* ZrSnS2Se2 (space group #12), Sn-site Sb (Sb(Sn)), 1-in-6 replacement: PET-OMAD-S+D3(BJ) (machine-learned potential) energy of substitution 0.46 eV
* YB4 (space group P4/mbm), Cd substituting for Y, 1 in 8: DFT (LDA) (remark: doubtful: it includes the strain energy of another functional's geometry) energy of substitution 5.18 eV
* intermetallic Mg2CoSn (space group #194), Sn-site In (In(Sn)), 1-in-8 replacement: hybrid DFT (HSE06) (remark: doubtful: it includes the strain energy of another functional's geometry) energy of substitution 0.70 eV
* cadmium selenide (space group #59), Se-site S (S(Se)) (site 1 of 2), 1-in-12 replacement: hybrid DFT (HSE06) (remark: doubtful: it includes the strain energy of another functional's geometry) energy of substitution 0.00 eV
* hexagonal tungsten mononitride (space group #187), W-site Ag (Ag(W)), 1-in-18 replacement: PET-MAD-S 1.6 (machine-learned potential) energy of substitution 0.71 eV
* anorpiment (arsenic(III) sulfide) (space group #2), As-site Cd (Cd(As)) (site 1 of 4), 1-in-16 replacement: rVV10 energy of substitution 0.74 eV
* Sn6CGe5 (space group #1), Ge-site P (P(Ge)) (site 5 of 5), 1-in-10 replacement: DFT (r2SCAN) energy of substitution 0.03 eV
* Ti4BiN2S (space group P-6m2), Zr substituting for Ti (site 1 of 2), 1 in 16: PET-OMAD-S (machine-learned potential) energy of substitution 0.12 eV
* intermetallic Ni7Sn (space group #187), Ni-site Pt (Pt(Ni)) (site 1 of 3), 1-in-21 replacement: PET-OMat-S (machine-learned potential) energy of substitution -0.56 eV
* hafnium zirconium nitride Hf3Zr4N7 (space group #146), N-site P (P(N)) (site 2 of 3), 1-in-14 replacement: DFT-PBEsol energy of substitution 3.27 eV
* manganese metal (space group #217), substitutional Ag (Ag(Mn)) (site 4 of 4), 1-in-29 replacement: DFT (r2SCAN) (remark: doubtful: the cells may be in different spin or electronic states, so their differences needn't come from the stated change) energy of substitution 1.56 eV
* magnesium mercury telluride MgHgTe2 (space group #31), Hg-site Ag (Ag(Hg)), 1-in-8 replacement: DFT (LDA) (remark: doubtful: it includes the strain energy of another functional's geometry) energy of substitution 0.76 eV
* YPtAs (space group P63/mmc), Hf substituting for Y (site 1 of 2), 1 in 12: DFT (r2SCAN) (remark: doubtful) energy of substitution 2.01 eV
* lanthanum aluminum oxide La3AlO6 (space group #36), O-site P (P(O)) (site 3 of 4), 1-in-24 replacement: DFT (r2SCAN) energy of substitution 6.62 eV
* magnesium aluminum selenide MgAl2Se4 (space group #111), Al-site Ga (Ga(Al)), 1-in-8 replacement: DFT-PBEsol energy of substitution 0.68 eV
* strontium gallium phosphide SrGaP (space group #62), P-site As (As(P)), 1-in-8 replacement: DFT (r2SCAN) energy of substitution -0.02 eV